First-principles data

| crystal | space group | system | functional | remark | result |
|---|---|---|---|---|---|
| a-InGaZnO (In:Ga:Zn = 1:4:1) | - | Ga atom (bonded to 5 O; 3.80 Å from the defect) at an O vacancy (charge 0; the missing O was bonded to 1 In and 3 Ga; nearest metals Ga at 1.5 Å, Ga at 2.0 Å, Ga at 2.4 Å, In at 2.5 Å and Ga at 3.2 Å) | DFT-r2SCAN | not checked against measurements; a learned potential made the glass; with the core hole its sign may differ | initial-state Ga 1s binding-energy shift (relative to its element's mean in the defect-free film) -0.15 eV; initial-state Ga 1s binding-energy shift (relative to the same atom without the defect) -0.07 eV |
| breaking of the Al-P bond in a cluster model of AlP, AlCl2(H2O)-PH2, on reaction with HBr in the aqueous phase | - | via initial addition of the incoming ligand to the metal, 1 M etchant as a preformed complex, 3 added explicit waters | ωB97M-V/C-PCM//B3LYP-D4 | this method missed its lab check; includes the metal's uptake of water; the metal may hold too few waters | Gibbs energy of the reactant complex relative to the separated reactants (25 °C) 5.3 kJ/mol; Gibbs energy of the first transition state relative to the separated reactants (H transfer, 25 °C) 23.9 kJ/mol; Gibbs energy of the first intermediate relative to the separated reactants (with the bond whole and no new group other than water on the metal, 25 °C) -108.8 kJ/mol; Gibbs energy of the second transition state relative to the separated reactants (Al-Br forms, 25 °C) -62.8 kJ/mol; Gibbs energy of the second intermediate relative to the separated reactants (with the bond whole and a new group other than water on the metal, 25 °C) -86.1 kJ/mol; Gibbs energy of the third transition state relative to the separated reactants (Al-P breaks, 25 °C) -80.3 kJ/mol |
| Ba-doped polar orthorhombic ZrO2 (Pca2₁) with Ba on 6.25% of cation sites and charge-compensating vacancies on 3.12% of O sites | - | ε = -2% (biaxial), (001) film, Zr30Ba2O62 SQS supercell, uniform P reversal, oxygen moving across the cation planes via a Pbcm structure | DFT (LDA) | not checked against measurements | switching barrier 109.0 meV per formula unit; energy of the reversed state relative to the start, with the dopants left in place 0.1 meV per formula unit; spontaneous polarization (half the charge switched along c) 58.5 μC/cm² |
| V_O in a-SnO2 | - | mean over sites, Fermi level at the conduction band minimum, against ½O2 | DFT-r2SCAN | a learned potential made the glass; not checked against measurements | formation energy (charge +2) 1.53 eV |
| O interstitial in an amorphous In-Ga mixed oxide (In:Ga = 3:1 by moles of metal) | - | site hosting a peroxo group at defect charge 0, one O having In neighbors at 2.11 and 2.13 Å, its partner In at 2.12 Å and Ga at 2.14 Å | DFT-r2SCAN | a learned potential made the glass; not checked against measurements, and a related check on crystals missed; the RPA puts such levels lower in energy; one site in one model; includes a lasting rearrangement of the glass | transition level below conduction band (0/-2) 0.71 eV |
| amorphous In-Ga-Zn oxide (In:Ga:Zn = 2:3:1) | - | O atom (bonded to 2 In, 1 Ga and 1 Zn; 3.71 Å from the defect) at interstitial H (charge +1; as a hydroxyl; nearest metals Ga at 2.5 Å, Ga at 2.6 Å, Ga at 2.6 Å, Zn at 2.7 Å and In at 2.8 Å) | DFT-r2SCAN | such values missed their lab check; a learned potential made the glass | quadrupole coupling C_Q of ¹⁷O 4.21 MHz; field-gradient asymmetry η 0.73 |
| O on C's site near the interface of nitrided SiO2 on the polar faces of 4H-SiC | - | d = 0.9 Å into 4H-SiC, interface 1, 4H-SiC (0001) (Si face)/nitrided SiO2 | DFT-r2SCAN | one site in one model; the same calculation in HSE06 missed its lab check | transition level above valence band of 4H-SiC (+2/+1) 1.42 eV; transition level above valence band of 4H-SiC (+1/0) 1.70 eV |
| gas-phase proton-transfer reaction Al(CH3O)F2 + CH3OH → Al(CH3O)2F + HF | - | - | PW6B95-D3(BJ)//ωB97X-D3(BJ) | - | reaction enthalpy at 298 K 45.1 kJ/mol |
| 2H-MoTe2 | P63/mmc | Sn on Mo's site, with the pure elements as reservoirs | DFT-HSE06 | a hybrid suits this metal reservoir poorly; not checked against measurements | formation energy with Fermi level in mid gap 2.92 eV; most stable charge with Fermi level in mid gap -1 e; formation energy with Fermi level at valence band top (charge +1) 2.93 eV; formation energy with Fermi level at valence band top (charge 0) 3.08 eV; formation energy with Fermi level at valence band top (charge -1) 3.52 eV; formation energy with Fermi level at valence band top (charge -2) 4.61 eV |
| interstitial H in amorphous In-Ga-Sn-Zn oxide (In:Ga:Sn:Zn = 2:1:1:2) | - | mean over samples | HISS | a learned potential made the glass; not checked against measurements; some of its traps are shallow in r2SCAN, and may ionise in a larger cell | transition level below conduction band (+1/-1, between each charge's most stable site) -0.37 eV |
| adsorbed Al(C2H5)2I on θ-CuAl2(101) with mixed Al/Cu termination | - | - | detailed balance with unit sticking on optB88-vdW//rev-vdW-DF2 | the same calculation in rev-vdW-DF2 missed its lab check on binding energies; a bond is so stretched that an adsorbate may be little more than its pieces | log10 of the desorption rate constant in s⁻¹ (200 °C) -1.0; log10 of the desorption rate constant in s⁻¹ (300 °C) 2.0; log10 of the desorption rate constant in s⁻¹ (400 °C) 4.1 |
| 4H-SiC | P63mc | Re on Si's site, 4H polytype, charge +2, spin 1/2, on the quasi-cubic site of Si, about C1 symmetry, nucleus: Re with 4 C at 1.94 to 1.95 Å, part of the defect and with the most spin | r2SCAN on HSE06 geometries | - | net spin on the atom (in its Voronoi cell) 0.684 electrons |
| diamond cubic Si | - | Ge–Cu complex (Ge_{Si}–Cu_{i}), charge 0, spin 1/2, about C2v symmetry, nucleus: Si with 4 Si at 2.35 to 2.36 Å, 4.8 Å from the atom with the most spin, mean of 2 alike | DD-PBE0 on HSE06 geometries | probably depends on the cell's size; the isotropic part lacks core polarization | isotropic ²⁹Si hyperfine coupling a -56.2 MHz; axial ²⁹Si hyperfine coupling b (A∥ = a + 2b) -1.80 MHz |
| wurtzite ZnO(0001) capacitor with Ti(0001) electrodes under short-circuit boundary conditions | - | N = 8 cation planes, hexagonal close-packed Ti strained to the film, monodomain | PBEsol on r2SCAN+rVV10 geometries | not checked against measurements; an electrode reconstructed; an interface reacted; carriers spilled into the film in r2SCAN+rVV10, so barriers and fields reflect a pinned band edge, not the interface | out-of-plane electric field in the film (negative if it opposes the polarization) 2.7 MV/cm |
| the gas-phase protolysis SiClF2CH3 + HF → SiClF3 + CH4 | - | - | transition-state theory with Eckart tunneling on PW6B95-D3(BJ)//ωB97X-D3(BJ) | the same calculation in ωB97M-V missed its lab check on rates | log10 of the rate constant in cm³ molecule⁻¹ s⁻¹ (100 °C, high-pressure limit) -34.3; log10 of the rate constant in cm³ molecule⁻¹ s⁻¹ (200 °C, high-pressure limit) -30.0; log10 of the rate constant in cm³ molecule⁻¹ s⁻¹ (300 °C, high-pressure limit) -27.1; log10 of the rate constant in cm³ molecule⁻¹ s⁻¹ (400 °C, high-pressure limit) -25.0 |
| corundum (Al2O3) | - | C–La complex (C_{Al}–La_{Al}), charge +1, atom: O with 1 C at 1.29 Å, 1 Al at 2.02 Å and 1 La at 2.58 Å, 1.3 Å from the defect | PBEsol ΔSCF on r2SCAN geometries | such values missed their lab check | core-level O 1s binding-energy shift (relative to the perfect crystal) 2.68 eV |
| Zn2SnO4 (P4122) with Sb on 6.25% of the Zn sites (1.5×10²¹ cm⁻³) | - | periodic array of neutral dopants, site beside 4 O, at the undoped r2SCAN lattice, site symmetry 2, no spin-orbit coupling | LAK on r2SCAN geometries | not checked against measurements | mean energy of the Sb p level in the conduction band (above the valence band edge) 5.03 eV; bottom of the Sb p level in the conduction band (above the valence band edge) 4.55 eV; top of the Sb p level in the conduction band (above the valence band edge) 5.69 eV; filling of the Sb p level in the conduction band 0.0 %; share on Sb of the Sb p level in the conduction band 36 % |
| a-InGaZnO (In:Ga:Zn = 5:1:6) | - | O atom (bonded to 1 In, 1 Ga and 2 Zn; 2.88 Å from the defect) at interstitial H (charge -1; as a hydroxyl; nearest metals Zn at 2.3 Å, In at 2.5 Å, Ga at 2.8 Å, In at 3.0 Å and Zn at 3.2 Å) | DFT-r2SCAN | such values missed their lab check; a learned potential made the glass; it may ionize in a larger cell; metals trap two of the electrons, and in HSE06 such forms are almost never as stable as charge +1; includes a lasting rearrangement of the glass | quadrupole coupling C_Q of ¹⁷O -2.05 MHz; field-gradient asymmetry η 0.41 |
| HfZrO4 | Pc | S on O's site, polar orthorhombic phase, Hf and Zr in alternate (001) planes, charge +3, spin 1/2, on the O site with 2 Hf and 1 Zr at a mean 2.11 Å, about C1 symmetry, nucleus: Hf with 7 O at 2.06 to 2.35 Å and 1 S at 2.97 Å, 2.97 Å from the atom with the most spin | DFT-HSE06 | this charge is never the stable one; the isotropic part lacks core polarization | principal ¹⁷⁷Hf hyperfine value (smallest in size) 7.16 MHz; principal ¹⁷⁷Hf hyperfine value (middle in size) 7.77 MHz; principal ¹⁷⁷Hf hyperfine value (largest in size) 11.1 MHz |
| h-BN | - | C–H complex (C_{N}–H_{i}), at the measured lattice, charge -1, spin 1/2, about C3v symmetry, nucleus: N with 3 B at 1.43 to 1.45 Å, 3.02 Å from the atom with the most spin, mean of 6 alike | DFT-HSE06 | this charge is never the stable one | principal ¹⁴N hyperfine value (smallest in size) -0.95 MHz; principal ¹⁴N hyperfine value (middle in size) -1.17 MHz; principal ¹⁴N hyperfine value (largest in size) -1.33 MHz; core-polarization part of the isotropic ¹⁴N hyperfine coupling 0.23 MHz |
| Ga7AlAs8 | F-43m | Pt on Ga's site, an ordered alloy, on the 4a site with 4 As neighbours at a mean 2.46 Å | DD-RSH-CAM | - | zero phonon line (electron capture at charge 0) 0.90 eV; relaxation energy (electron capture at charge 0) 0.10 eV; mean phonon energy (electron capture at charge 0) 25 meV; lower bound on the Huang Rhys factor (electron capture at charge 0) 4.0; classical barrier to nonradiative capture (electron capture at charge 0) 1.56 eV; emission peak if radiative (electron capture at charge 0) 0.79 eV |
| amorphous form of AlF3 | - | ligand transfer F* + AlH(CH3)2 → H* + AlF(CH3)2, which hands H to a top Al atom (originally bonded to 5 F), 1.39 nm^2 surface supercell | rev-vdW-DF2//r2SCAN+rVV10 | r2SCAN+rVV10 missed its lab check on barriers; a higher saddle may lie on the way; a more strongly bound state lies off this path; one site of one small amorphous model; the barrier may be largely the molecule's release from another site | overall barrier (largest rise from any state to a later one, desorption included) 1.51 eV |
| α-cristobalite SiO2(101) surface with a single-silanol density of 4.9 nm⁻² | - | reaction O-H* + Co(EtCp)2 → O-Co(EtCp)* + EtCpH (first ligand exchange), periodic surface cell, 1.63 nm² | rev-vdW-DF2//r2SCAN+rVV10 | r2SCAN+rVV10 missed its lab check on barriers; a spin crossing wasn't calculated; its electronic state is in doubt | overall barrier (largest rise from any state to a later one, desorption included) 2.03 eV |
| gas-phase reaction [AlMe2(OAc)]2 → 2 AlMe2(OAc) | - | - | a collision-limit estimate on CCSD(T)//PBE0-D3(BJ) | not checked against measurements | log10 of an upper bound on the high-pressure rate constant in s⁻¹ (200 °C) 5.4; log10 of an upper bound on the high-pressure rate constant in s⁻¹ (300 °C) 7.7; log10 of an upper bound on the high-pressure rate constant in s⁻¹ (400 °C) 9.3 |
| gas-phase dissociation W(vtms)(CO)4⁻ (rearranged) → W(CO)4⁻ + SiMe3(vinyl) | - | vtms: vinyltrimethylsilane | ωB97M-V//ωB97X-D3(BJ) | not checked against measurements | dissociation energy at 0 K 1.76 eV |
| beta-Ga2O3 | - | Br replacing O, threefold-coordinated O site with two octahedral Ga neighbors, +1 charge state, free-carrier scattering neglected, defect concentration 1 × 10²⁰ cm⁻³ | PBEsol (partly with r2SCAN force constants) + T-matrix and Boltzmann transport | the same calculation in r2SCAN missed its lab check on dopants that give free carriers; the longest shear waves are probably too slow | mean phonon-defect scattering rate from the mass change alone (1 THz) 0.081 ns⁻¹ |
| organosilicate glass (SiCOH) with CH2 as a quarter of its bridges (modelled as Si32C16O48H32) | - | reaction Si-C + HBr → Si-Br + H-C of one molecule with one Si-C bond, mean over 3 typical bonds | PBE0-D3(BJ) on r2SCAN+rVV10 geometries | the same calculation in r2SCAN+rVV10 missed its lab check on reaction energies; the glass is a bond-switching model | reaction energy (from the free gas and the empty glass, negative if favourable) 0.25 eV |
| clean (10-10) facet of AlN | - | ordered monolayer of the carboxylic acid C12H22O2 (R-COOH → RCOO* + H*, R = undec-10-enyl, H* on a surface anion), surface density 4.32 molecules per nm², 2 in each cell | BEEF-vdW on rev-vdW-DF2 geometries | not checked against measurements | reaction energy per molecule (from the uncoated surface and the gas, negative if favourable) -4.56 eV |
| Mg_1 on Ru(10-10) | - | - | RPBE | the same calculation in r2SCAN+rVV10 missed its lab check on metal adatoms; the program warned about an electronic state; the slab's magnetism may be an artefact | adsorption energy from the free atom (negative if bound) -2.233 eV |
| amorphous Ga-Zn-O with Ga:Zn = 5:1 | - | O atom (bonded to 2 Ga and 1 Zn; 3.39 Å from the defect) at an O vacancy holding two H (charge 0; as two H on metals; the missing O was bonded to 3 Ga; nearest metals Ga at 1.9 Å, Ga at 2.1 Å, Ga at 2.6 Å, Ga at 3.0 Å and Ga at 3.4 Å) | LAK on r2SCAN geometries | such values missed their lab check; a learned potential made the glass | quadrupole coupling C_Q of ¹⁷O 4.08 MHz |
| MgZnO2 (Pmc21) with Si on 3.12% of the Zn sites (6.6×10²⁰ cm⁻³) | - | ordered alloy, periodic array of neutral dopants, at the undoped r2SCAN lattice, no spin-orbit coupling | DFT-r2SCAN | not checked against measurements | band velocity relative to the undoped band's (corrected for the array's band folding, at the Fermi surface) 1; spectral weight kept by the unfolded band (at the Fermi surface) 95 %; share of the band on Si (at the Fermi surface) 0.5 %; share of the band on the replaced atom before doping (at the Fermi surface) 1.0 % |
| clean W(110) | - | C atom (bonded to 3 H and N; one of 9 alike) of intact adsorbed Ta(NMe2)5, adsorption density 0.88 nm⁻² | RPBE ΔSCF on r2SCAN+rVV10 geometries | not checked against measurements; partly dissociated, with a bond stretched by over 18%; at best metastable, as a reacted form is lower | core-level C 1s binding-energy shift (relative to C bonded to 3 H and N in gaseous Ta(NMe2)5, after adding the adsorbate-free surface's work function) -0.74 eV |